{"formula": "H-terminated Si(111) (one H per surface Si atom)", "case": "etch step (*Si)SiCl3 + H2O(g) → *SiH + SiCl3(OH)(g) (H2O breaking the last Si-Si back bond), lateral cell size: 1.15 nm²", "xc": "r2SCAN+rVV10", "equilibrium length of the product's new Si-H bond [Å]": 1.49}